Computed values

hexagonal CdCo (space group P-6m2), in the unit cell of CoZn by GGA-PBEsol → net magnetic moment μ 0.51 μB per atom
CoZnO2 (space group P3m1), spins ferromagnetic by GGA-PBE → net magnetic moment μ 0.75 μB per atom
tetragonal RuHfPb2O6 (space group I4/m) by GGA-PBE → net magnetic moment μ 0.20 μB per atom
orthorhombic CoNaF4 (space group Cmmm), -1.5% (001) biaxial strain by GGA-PBE → net magnetic moment μ 0.67 μB per atom
K2AuMnF6 (space group Fm-3m), on the lattice of K2AgMnF6 by GGA-PBEsol → net magnetic moment μ 0.40 μB per atom
orthorhombic NiPtFe2 (space group Pmmm) by GGA-PBEsol → net magnetic moment μ 1.59 μB per atom
tetragonal TaFeBa2O6 (space group P4/mmm) by revTPSS (remark: not the ground state) → net magnetic moment μ 0.43 μB per atom
tetragonal Co2NiNb (space group P4/mmm) by LDA → net magnetic moment μ 0.07 μB per atom
monoclinic MnLiO2 (space group P2/c), pressure: 4 GPa by PBE0 → net magnetic moment μ 0.00 μB per atom
SrCr2As2 (space group I4/mmm), +3.6% uniaxial strain along [001], other dimensions held by BLYP → net magnetic moment μ 0.00 μB per atom
Mn3Fe3Sn2 (space group P-6m2) by revTPSS → net magnetic moment μ 1.43 μB per atom
tetragonal Ni2Fe2Mn (space group I4mm), uniaxial strain ε = -1% along [001] by GGA-PBE (remark: doubtful) → net magnetic moment μ 0.60 μB per atom